Computed values

Task: estimate the SevenNet-0 (machine-learned potential) result for a neutral vacant Sc site in ordered Sc0.5Ga0.5N (P3m1) (36-atom supercell, referenced to the pure elements).
Answer: defect formation enthalpy ΔHf 8.6 eV

Task: estimate the PBE+D3(BJ) result for a neutral H interstitial defect in ordered Ga0.5Al0.5N (Pmc2_1) (32-atom supercell, referenced to the pure elements) (remark: doubtful: it includes the strain energy of another functional's geometry).
Answer: defect formation enthalpy ΔHf 2.8 eV

Q: What does r2SCAN give for a neutral vacant Sb site in Ni2Zn2SbAs (P4mm) (24-atom supercell, referenced to the pure elements) (remark: doubtful: it includes the strain energy of another functional's geometry)?
A: The defect formation enthalpy ΔHf is 1.1 eV.

Task: estimate the LDA result for neutral interstitial P in Ga5Al2PAs6 (R3m) (42-atom supercell, referenced to the pure elements).
Answer: defect formation enthalpy ΔHf 3.0 eV

Q: What does PBE give for a neutral Ir-on-Pt antisite in Ir2PtNiSi4 (Pm) (32-atom cell, from the pure elements)?
A: The defect formation enthalpy ΔHf is 0.0 eV.

Task: estimate the LDA result for a neutral vacant P site (site 2 of 3) in Al6P5As (Pmm2) (24-atom supercell, referenced to the pure elements) (remark: doubtful: it includes the strain energy of another functional's geometry).
Answer: defect formation enthalpy ΔHf 4.3 eV

Q: What does SevenNet-0 (machine-learned potential) give for a neutral Ag vacancy (6-fold site) in Ag5Pb2O6 (P-31m) (26-atom cell, from the pure elements)?
A: The defect formation enthalpy ΔHf is 0.5 eV.

Task: estimate the PBE result for a neutral vacant Te site (next to 3 W) in TaW3S6Te2 (P3m1) (36-atom supercell, referenced to the pure elements) (remark: doubtful: it includes the strain energy of another functional's geometry).
Answer: defect formation enthalpy ΔHf 0.6 eV

Task: estimate the r2SCAN result for a neutral vacant Ti site (site 2 of 2) in niobium titanium oxide NbTi3O8 (Cmmm) (24-atom supercell, referenced to the pure elements).
Answer: defect formation enthalpy ΔHf 10.1 eV

Q: What does PBE give for a neutral vacant Be site in ordered BeSe0.75S0.25 (P-43m) (64-atom supercell, referenced to the pure elements)?
A: The defect formation enthalpy ΔHf is 3.6 eV.

Task: estimate the PBEsol result for a neutral vacant Mo site (next to 6 S) in ordered MoS1.5Se0.5 (P3m1) (24-atom supercell, referenced to the pure elements) (remark: doubtful: it includes the strain energy of another functional's geometry).
Answer: defect formation enthalpy ΔHf 6.9 eV

Q: What does PBE give for a neutral S vacancy (next to 1 Cd and 3 Hg) in Cd5HgS2Se4 (P3m1) (36-atom cell, from the pure elements) (remark: doubtful)?
A: The defect formation enthalpy ΔHf is 1.1 eV.

Task: estimate the LDA result for a neutral vacant O site (3-fold site) in ordered Sn0.5Si0.5O2 (P-42_1m) (24-atom supercell, referenced to the pure elements).
Answer: defect formation enthalpy ΔHf 4.9 eV

Q: What does PET-OMat-S (machine-learned potential) give for neutral interstitial Sb in strontium zirconium palladium antimonide SrZrPd2Sb2 (R3m) (24-atom supercell, referenced to the pure elements)?
A: The defect formation enthalpy ΔHf is 2.1 eV.

Task: estimate the PBE result for a neutral vacant Nb site in niobium oxide NbO2 (I4_1/a) (O-rich case, periodic cell with 24 atoms) (remark: doubtful).
Answer: defect formation enthalpy ΔHf -5.2 eV

Task: estimate the PBE result for a neutral vacant N site in TiNbCN (R3m) (28-atom supercell, referenced to the pure elements) (remark: doubtful: it includes the strain energy of another functional's geometry).
Answer: defect formation enthalpy ΔHf 1.9 eV